{"formula": "short-circuited Ru(0001)/wurtzite AlN(0001)/Ru(0001) capacitor", "case": "8 cation planes thick, hcp Ru strained to fit the film, abrupt single-domain model, with 1/3 N removed for each outermost cation at its top interface, polarized away from the top interface", "xc": "LDA on r2SCAN+rVV10 geometries", "remark": "not checked against measurements; sensitive to the k-mesh in the reference capacitor", "ΔΦBn (top interface, vs. stoichiometric interface) [eV]": -0.61}
{"formula": "short-circuited RuAl(110)/Hf0.5Zr0.5O2(001)/RuAl(110) capacitor with a ferroelectric Pca2_1 film", "case": "8 cation planes, ordered alloy, strained CsCl-type RuAl (film lattice), abrupt monodomain, P vs cubic fluorite, +1/2 F per outermost cation at the top interface, P away from the top interface", "xc": "TASK on r2SCAN+rVV10 geometries", "remark": "not checked against measurements", "ΔΦBn (top interface, vs. stoichiometric interface) [eV]": -0.19}
{"formula": "a shorted capacitor of polar (Pca21) HfO2 (001) between Mo(110) electrodes", "case": "8 cation planes thick, bcc Mo strained to fit the film, abrupt single-domain model, polarization counted from cubic fluorite, with 1/2 O added for each outermost cation at its top interface, polarized toward the top interface", "xc": "PBEsol on r2SCAN+rVV10 geometries", "remark": "not checked against measurements", "ΔΦBn (top interface, vs. stoichiometric interface) [eV]": -0.65}
{"formula": "ferroelectric Pca2_1 Hf0.5Zr0.5O2(001) film sandwiched between Ta-terminated TaN(111) electrodes under short-circuit conditions", "case": "8 cation planes thick, ordered alloy, rock-salt TaN strained to fit the film, abrupt single-domain model, polarization counted from cubic fluorite, with 1/2 O added and 1/2 H added for each outermost cation at its top interface, polarized toward the top interface", "xc": "LDA on r2SCAN+rVV10 geometries", "remark": "not checked against measurements; an electrode reconstructed; an electrode reconstructed in the reference capacitor", "ΔΦBn (top interface, vs. stoichiometric interface) [eV]": -0.49}
{"formula": "ferroelectric Pca2_1 Hf0.5Zr0.5O2(001) film sandwiched between O-terminated IrO2(100) electrodes under short-circuit conditions", "case": "8 cation planes thick, ordered alloy, rutile IrO2 strained to fit the film, abrupt single-domain model, polarization counted from cubic fluorite, with 1 O added for each outermost cation at its top interface, polarized toward the top interface", "xc": "PBEsol on r2SCAN+rVV10 geometries", "remark": "not checked against measurements; carriers spilled into the film in r2SCAN+rVV10, so barriers and fields reflect a pinned band edge, not the interface; the reference film became distorted at an interface", "ΔΦBn (top interface, vs. stoichiometric interface) [eV]": 3.07}
{"formula": "a shorted capacitor of polar (Pca21) HfO2 (111) between Ru(0001) electrodes", "case": "6 cation planes thick, hcp Ru strained to fit the film, abrupt single-domain model, polarization counted from cubic fluorite, with 1/2 O added for each outermost cation at its top interface, polarized toward the top interface", "xc": "RPBE on r2SCAN+rVV10 geometries", "remark": "not checked against measurements", "ΔΦBn (top interface, vs. stoichiometric interface) [eV]": 0.44}
{"formula": "Rh(111)/Pca2_1-Hf0.5Zr0.5O2(111)/Rh(111) junction in short circuit", "case": "6 cation planes thick, ordered alloy, fcc Rh strained to fit the film, abrupt single-domain model, polarization counted from cubic fluorite, with 1/2 O removed and 1/2 N added for each outermost cation at its top interface, polarized toward the top interface", "xc": "r2SCAN+rVV10", "remark": "not checked against measurements", "ΔΦBn (top interface, vs. stoichiometric interface) [eV]": -0.44}
{"formula": "a shorted capacitor of tetragonal (P4mm) BaTiO3 (001) between Pt(001) electrodes", "case": "17 cation planes thick, ending in BaO, fcc Pt strained to fit the film, abrupt single-domain model, with La in place of all the outermost cations at its top interface, polarized away from the top interface, reached by spontaneous reversal from the opposite polarity", "xc": "TASK on r2SCAN+rVV10 geometries", "remark": "not checked against measurements", "shift of the top interface's electron barrier from the stoichiometric interface's (with the stoichiometric capacitor polarized the opposite way) [eV]": -0.01}
{"formula": "parallel-plate capacitor of wurtzite-type AlN(0001) with both Pt(111) plates grounded", "case": "8 cation planes thick, fcc Pt strained to fit the film, abrupt single-domain model, with 1/3 N removed for each outermost cation at its top interface, polarized toward the top interface", "xc": "r2SCAN+rVV10", "remark": "not checked against measurements; an electrode reconstructed; an electrode reconstructed in the reference capacitor", "ΔΦBn (top interface, vs. stoichiometric interface) [eV]": -2.06}
{"formula": "ferroelectric Pca2_1 HfO2(001) film sandwiched between Ti-terminated TiN(111) electrodes under short-circuit conditions", "case": "8 cation planes thick, rock-salt TiN strained to fit the film, abrupt single-domain model, polarization counted from cubic fluorite, with 1/2 O added and 1/2 H added for each outermost cation at its top interface, polarized away from the top interface", "xc": "TASK on r2SCAN+rVV10 geometries", "remark": "not checked against measurements", "ΔΦBn (top interface, vs. stoichiometric interface) [eV]": -0.03}
{"formula": "(001)-oriented polar orthorhombic Hf0.5Zr0.5O2 (space group Pca2_1) between short-circuited (110)-oriented tungsten electrodes", "case": "8 cation planes thick, ordered alloy, bcc W strained to fit the film, abrupt single-domain model, polarization counted from cubic fluorite, with Sr in place of all the outermost cations and 1 O removed for each outermost cation at its top interface, polarized away from the top interface", "xc": "RPBE on r2SCAN+rVV10 geometries", "remark": "not checked against measurements", "ΔΦBn (top interface, vs. stoichiometric interface) [eV]": -0.45}
{"formula": "a shorted capacitor of wurtzite Al0.67Sc0.33N (0001) between Pt(111) electrodes", "case": "8 cation planes thick, ordered alloy with zigzag chains of the rarer cation, fcc Pt strained to fit the film, abrupt single-domain model, with 1 N removed and 1 O added for each outermost cation at its top interface, polarized away from the top interface", "xc": "PBEsol on r2SCAN+rVV10 geometries", "remark": "not checked against measurements", "ΔΦBn (top interface, vs. stoichiometric interface) [eV]": -0.03}
{"formula": "(001)-oriented polar orthorhombic Hf0.5Zr0.5O2 (space group Pca2_1) between short-circuited (110)-oriented molybdenum electrodes", "case": "8 cation planes thick, ordered alloy, bcc Mo strained to fit the film, abrupt single-domain model, polarization counted from cubic fluorite, with Sr in place of all the outermost cations and 1 O removed for each outermost cation at its top interface, polarized toward the top interface", "xc": "r2SCAN+rVV10", "remark": "not checked against measurements; the film became distorted at an interface", "ΔΦBn (top interface, vs. stoichiometric interface) [eV]": 1.06}
{"formula": "ferroelectric Pca2_1 ZrO2(001) film sandwiched between Ti-terminated TiN(111) electrodes under short-circuit conditions", "case": "8 cation planes thick, rock-salt TiN strained to fit the film, abrupt single-domain model, polarization counted from cubic fluorite, with 1 O removed for each outermost cation at its top interface, polarized away from the top interface", "xc": "LDA on r2SCAN+rVV10 geometries", "remark": "not checked against measurements; a band edge is near the Fermi level in r2SCAN+rVV10, so carriers may spill into the film; electrons in the film probably pin an interface's barrier; a band edge is near the Fermi level in r2SCAN+rVV10, so carriers may spill into the film in the reference capacitor; electrons in the film probably pin an interface's barrier in the reference capacitor", "ΔΦBn (top interface, vs. stoichiometric interface) [eV]": 0.22}
{"formula": "wurtzite-type Al0.67Sc0.33N(0001) capacitor with Ti-terminated TiN(111) electrodes at zero bias", "case": "8 cation planes thick, ordered alloy with zigzag chains of the rarer cation, rock-salt TiN strained to fit the film, single domain, with 1/3 O added for each outermost cation at its top interface, polarized away from the top interface", "xc": "LDA on r2SCAN+rVV10 geometries", "remark": "not checked against measurements; the electrode is strained by up to 5.6%; an interface reacted; sensitive to spin; carriers spilled into the film in r2SCAN+rVV10, so barriers and fields reflect a pinned band edge, not the interface", "ΔΦBn (top interface, vs. stoichiometric interface) [eV]": -0.86}
{"formula": "parallel-plate capacitor of wurtzite-type Al0.67Sc0.33N(0001) with both W(110) plates grounded", "case": "8 cation planes thick, ordered alloy with zigzag chains of the rarer cation, bcc W strained to fit the film, abrupt single-domain model, with 1 N added for each outermost cation at its top interface, polarized toward the top interface", "xc": "PBEsol on r2SCAN+rVV10 geometries", "remark": "not checked against measurements", "ΔΦBn (top interface, vs. stoichiometric interface) [eV]": 0.40}